First-principles data

La<sub>2</sub>Ga<sub>2</sub>Sn (space group Cmcm) was studied in r²SCAN, where its shear modulus μ equals 41.9 GPa, its elastic modulus equals 103 GPa, its Poisson's coefficient ν equals 0.23, its crystal density equals 6.56 g/cm^3, its bulk modulus B equals 63.5 GPa and its universal anisotropy index (5G_V/G<sub>R</sub> + K<sub>V</sub>/K<sub>R</sub> − 6) equals 0.34.

Within r²SCAN, ScTi6Sn4 (space group R-3m) is found to have a shear modulus μ of 51.4 GPa, an elastic modulus of 132 GPa, a Poisson's coefficient ν of 0.28, a crystal density of 6.17 g/cm^3, a bulk modulus B of 101 GPa and a universal anisotropy index (5G_V/G<sub>R</sub> + K<sub>V</sub>/K<sub>R</sub> − 6) of 0.89.

Within r²SCAN+rVV10, C<sub>6</sub>H<sub>6</sub>N<sub>4</sub>O<sub>8</sub> (space group P-1) is found to have a shear modulus μ of 10.7 GPa, an elastic modulus of 27.0 GPa, a Poisson's coefficient ν of 0.26, a crystal density of 2.11 g/cm^3, a bulk modulus B of 18.1 GPa and a universal anisotropy index (5G_V/G<sub>R</sub> + K<sub>V</sub>/K<sub>R</sub> − 6) of 0.94.

MnZn3 (space group P63/mmc) was studied in r²SCAN, where its shear modulus μ equals 46.0 GPa, its elastic modulus equals 119 GPa, its Poisson's coefficient ν equals 0.29, its crystal density equals 7.46 g/cm^3, its bulk modulus B equals 93.4 GPa and its universal anisotropy index (5G_V/G<sub>R</sub> + K<sub>V</sub>/K<sub>R</sub> − 6) equals 0.20.

Within r²SCAN+rVV10, Ag<sub>2</sub>CrTe<sub>4</sub> (space group Imma) is found to have a shear modulus μ of 10.5 GPa, an elastic modulus of 29.8 GPa, a Poisson's coefficient ν of 0.41, a crystal density of 6.72 g/cm^3, a bulk modulus B of 55.3 GPa and a universal anisotropy index (5G_V/G<sub>R</sub> + K<sub>V</sub>/K<sub>R</sub> − 6) of 0.43.

NiAs-type BeTe (space group P63/mmc) was studied in r²SCAN, where its shear modulus μ equals 14.6 GPa, its elastic modulus equals 41.0 GPa, its Poisson's coefficient ν equals 0.40, its crystal density equals 5.84 g/cm^3, its bulk modulus B equals 69.2 GPa and its universal anisotropy index (5G_V/G<sub>R</sub> + K<sub>V</sub>/K<sub>R</sub> − 6) equals 8.1. As measured, BeTe (F-43m) has a bulk modulus of 66.8 GPa. As measured, BeTe (zincblende, F-43m) has a density of 5.09 g/cm³ (calculated (X-ray) density).

SrLaAgSe<sub>3</sub> (space group P2<sub>1</sub>/m) was studied in r²SCAN+rVV10, where its shear modulus μ equals 18.1 GPa, its elastic modulus equals 46.4 GPa, its Poisson's coefficient ν equals 0.28, its crystal density equals 5.74 g/cm^3, its bulk modulus B equals 27.7 GPa and its universal anisotropy index (5G_V/G<sub>R</sub> + K<sub>V</sub>/K<sub>R</sub> − 6) equals 2.9.

Within r²SCAN, YBi<sub>2</sub>InO<sub>6</sub> (space group P2<sub>1</sub>/c) is found to have a shear modulus μ of 59.1 GPa, an elastic modulus of 155 GPa, a Poisson's coefficient ν of 0.31, a crystal density of 8.29 g/cm^3, a bulk modulus B of 135 GPa and a universal anisotropy index (5G_V/G<sub>R</sub> + K<sub>V</sub>/K<sub>R</sub> − 6) of 0.13.

Within r²SCAN+U, W<sub>3</sub>O<sub>8</sub> (space group P2/c) is found to have a shear modulus μ of 43.7 GPa, an elastic modulus of 118 GPa, a Poisson's coefficient ν of 0.35, a crystal density of 8.41 g/cm^3, a bulk modulus B of 129 GPa and a universal anisotropy index (5G_V/G<sub>R</sub> + K<sub>V</sub>/K<sub>R</sub> − 6) of 0.65.

Within r²SCAN+rVV10, AuSn3Se2 (space group I4/mmm) is found to have a shear modulus μ of 26.2 GPa, an elastic modulus of 69.1 GPa, a Poisson's coefficient ν of 0.32, a crystal density of 7.97 g/cm^3, a bulk modulus B of 64.0 GPa and a universal anisotropy index (5G_V/G<sub>R</sub> + K<sub>V</sub>/K<sub>R</sub> − 6) of 3.1.

Within r²SCAN, Li2Ba3V2O7Cl4 (space group C2/m) is found to have a shear modulus μ of 22.7 GPa, an elastic modulus of 59.2 GPa, a Poisson's coefficient ν of 0.30, a crystal density of 3.87 g/cm^3, a bulk modulus B of 49.8 GPa and a universal anisotropy index (5G_V/G<sub>R</sub> + K<sub>V</sub>/K<sub>R</sub> − 6) of 0.67.

Within r²SCAN, V4GeSiC2 (space group P-6m2) is found to have a shear modulus μ of 118 GPa, an elastic modulus of 297 GPa, a Poisson's coefficient ν of 0.26, a crystal density of 5.95 g/cm^3, a bulk modulus B of 208 GPa and a universal anisotropy index (5G_V/G<sub>R</sub> + K<sub>V</sub>/K<sub>R</sub> − 6) of 0.76.

Within r²SCAN, MgNb<sub>3</sub>S<sub>6</sub> (space group P6<sub>3</sub>22) is found to have a shear modulus μ of 49.8 GPa, an elastic modulus of 122 GPa, a Poisson's coefficient ν of 0.23, a crystal density of 4.35 g/cm^3, a bulk modulus B of 71.1 GPa and a universal anisotropy index (5G_V/G<sub>R</sub> + K<sub>V</sub>/K<sub>R</sub> − 6) of 0.76.

Within r²SCAN, Ca<sub>8</sub>P<sub>5</sub>Br (space group I-4) is found to have a shear modulus μ of 30.4 GPa, an elastic modulus of 75.1 GPa, a Poisson's coefficient ν of 0.24, a crystal density of 2.72 g/cm^3, a bulk modulus B of 47.6 GPa and a universal anisotropy index (5G_V/G<sub>R</sub> + K<sub>V</sub>/K<sub>R</sub> − 6) of 0.31.

Sc<sub>4</sub>Pd<sub>2</sub>CuGa (space group R-3m) was studied in r²SCAN, where its shear modulus μ equals 41.7 GPa, its elastic modulus equals 111 GPa, its Poisson's coefficient ν equals 0.33, its crystal density equals 6.09 g/cm^3, its bulk modulus B equals 105 GPa and its universal anisotropy index (5G_V/G<sub>R</sub> + K<sub>V</sub>/K<sub>R</sub> − 6) equals 0.28.

KCuO (space group I4/mmm) was studied in r²SCAN, where its shear modulus μ equals 15.3 GPa, its elastic modulus equals 40.1 GPa, its Poisson's coefficient ν equals 0.31, its crystal density equals 3.36 g/cm^3, its bulk modulus B equals 35.4 GPa and its universal anisotropy index (5G_V/G<sub>R</sub> + K<sub>V</sub>/K<sub>R</sub> − 6) equals 1.1. When KCuO (KAgO type, I-4m2) is measured, the density is 3.27 g/cm³ (directly measured density).